First-principles data

potassium astatide (space group F-43m, No. 216)
functional: r2SCAN
cell volume per atom: 67.5 Å³ per atom

BiCu3O6 (space group Cmmm, No. 65)
functional: PBEsol
N(E) within ~0.2 eV of E_F: 0.871 states/eV per atom

LaAuO2 (space group Pnnm), +0.5% biaxial strain in the (010) plane
functional: r2SCAN
calculated minimum vertical band gap: 2.681 eV

CrRu4V5 (space group P4/mmm, No. 123)
functional: MACE-MPA-0 (machine-learned potential)
cell volume per atom: 13.4 Å³ per atom

InPRu2 (space group Cmcm, No. 63), on the lattice of MgRu2P
functional: r2SCAN
avg. NN distance r_NN: 2.391 Å
⟨d_NN⟩ (In site, 13-fold coordination): 2.884 Å

ordered Al0.75Ga0.25GeSe (space group R-3m, No. 166)
functional: r2SCAN+D3(BJ)
hole effective mass (harmonic mean over directions): 0.212 m₀
relative energy E_rel (reference: Pm ordering): -0.925 meV atom⁻¹

gamma-germanium telluride, at 1 GPa
functional: LAK
remark: doubtful: the cell's symmetry or starting geometry may have kept it from a lower structure
reflectance at 589 nm: 77.90 %
index of refraction n for 589 nm light: 3.161
optical extinction coefficient at a wavelength of 589 nm: 6.317
index of refraction n for 193 nm light: 1.699
optical extinction coefficient at a wavelength of 193 nm: 1.184
lab value: GeTe (distorted rock-salt, R3m) at ambient pressure: refractive index 6 (electronic part, low-frequency (long-wavelength) limit)

CoPdPtRu (space group Pmmm, No. 47)
functional: r2SCAN
N(E) within ~0.2 eV of E_F: 0.850 states/eV per atom
average v_F: 3.691 10⁵ m/s
electron spin polarization in an energy window around E_F: -15.51 %
maximum local spin moment: 2.181 Bohr magnetons

ordered ErTe0.5S0.5 (space group R-3m, No. 166)
functional: HISS
net spin moment: 1.51 μB per atom

Nb2Co (space group P-3m1), -2% biaxial strain in the (0001) plane
functional: PBEsol
ε_⊥ (normal to the (0001) plane): 2.231 %

Ag2S3SeSnSr (space group P2, No. 3)
functional: PBEsol
reflectance at 589 nm: 29.58 %
index of refraction n for 589 nm light: 3.266
optical extinction coefficient at a wavelength of 589 nm: 0.595
index of refraction n for 193 nm light: 1.843
optical extinction coefficient at a wavelength of 193 nm: 1.995

Co5Pd (space group P-3m1, No. 164)
functional: PBEsol
enthalpy of formation: 0.08 eV atom⁻¹

GaRhZr (space group P6_3/mmc, No. 194)
functional: PBEsol
transverse sound velocity v_t of the polycrystalline aggregate: 2.571 km/s
Debye temperature Θ_D from the average sound velocity: 340.8 K

MnRu3Ti2 (space group P4/mmm, No. 123)
functional: PBEsol
N(E) within ~0.2 eV of E_F: 0.758 states/eV per atom
electron spin polarization in an energy window around E_F: 67.14 %
maximum local spin moment: 3.024 Bohr magnetons
magnetocrystalline anisotropy energy E_MCA (positive favors an easy axis): -0.029 meV atom⁻¹
MCA energy density (+ easy axis, − easy plane): -0.334 MJ/m³
orbital magnetic moment of the most magnetic element: 0.021 Bohr magnetons

F2MnSn2Te2 (space group P-4m2, No. 115)
functional: r2SCAN
cell volume per atom: 23.5 Å³ per atom

nickel (space group R-3m, No. 166)
functional: LDA
calculated bandgap energy: 0.00 eV
lab value: Ni (Fm-3m): band gap 0 eV (a metal, no gap)